Simulation summary

Q: What does HSE06 ΔSCF on r²SCAN+rVV10 geometries give for a surface Hf atom (bonded to 4 O and 2 F, and to N of the adsorbate; 1.1 Å below the adsorbate-free surface's top heavy atom) beside intact adsorbed NF3 on surface-fluorinated monoclinic HfO2(001) bearing 7.6 bridging fluorine atoms per square nanometer (at a coverage of 0.95/nm²) (remark: its lab check passed, but had no case like this; one of several forms of this termination; the surface is metastable, as it has a lower form; at best metastable, as a reacted form is lower; less sure for a transition metal in a compound)?
A: The Hf 4f7/2 binding energy shift relative to the substrate peak is 0.17 eV.